r2SCAN run on Mo (space group Im-3m), ordered alloy with lead at a site fraction x = 1/16 on the molybdenum sublattice, charge-neutral Mo15Pb cell with Pm-3m symmetry, uniaxial tensile loading along [100], all other stress components relaxed to zero finished: volume strain εV in tension at ε = 15% = 4.4 %, volume strain εV in tension at ε = 17.5% = 4.6 %
r2SCAN run on MoSi2 (space group P6222), C40 structure, in shear on (11-21) along [1-100], other stresses relaxed (remark: treated as a metal, though r2SCAN gives it a small gap) finished: change in volume when sheared to 1.4% strain = 0.0 %, change in volume when sheared to 3.5% strain = 0.1 %, change in volume when sheared to 7% strain = 0.4 %, change in volume when sheared to 10.5% strain = 0.9 %, change in volume when sheared to 14% strain = 1.6 %, change in volume when sheared to 17.5% strain = 2.5 %
r2SCAN run on Ge (space group P6_3/mmc), hexagonal-diamond structure, in tension along [0001], other stresses relaxed finished: volume strain εV in tension at ε = 15% = 12.8 %, volume strain εV in tension at ε = 17.5% = 15.0 %, volume strain εV in tension at ε = 20% = 17.1 %, volume strain εV in tension at ε = 22.5% = 19.6 %
r2SCAN run on ScN (space group Fm-3m), under [110] uniaxial tensile stress finished: volume strain εV in tension at ε = 1% = 0.6 %, volume strain εV in tension at ε = 2.5% = 1.6 %, volume strain εV in tension at ε = 5% = 3.2 %